Calculated properties

K2HfCl6 (P4/mnc); DFT-PBE; magnetic moment 0.00 μB per atom
Co8Ni9Y2 (No. 166); DFT-r2SCAN; magnetic moment 0.97 μB per atom
AlAsO6Pb2 (No. 146); r²SCAN+rVV10; magnetic moment 0.00 μB per atom
ZrTa2CoB6 (Amm2); DFT-r2SCAN; magnetic moment 0.00 μB per atom